Simulation summary

We ran r2SCAN + dilute-defect thermodynamics on Ru2Si in Pnma (0.2 at% Si above stoichiometry) (remark: this method missed its lab check on diffusion in compounds; a lower path may exist) and found that its Ea = E_f + Em for diffusion along [010] mediated by Ru antisite-vacancy pairs at 300 °C, effective value is 8.61 eV, its Ea = E_f + Em for diffusion along [010] mediated by Si antisite-vacancy pairs at 300 °C, effective value is 2.12 eV, its effective activation energy for divacancy-mediated diffusion along the b axis at 300 °C (formation + migration) is 5.87 eV and its Q_eff for Si interstitial-mediated diffusion, ∥ b, 300 °C (E_f + Em) is 3.06 eV.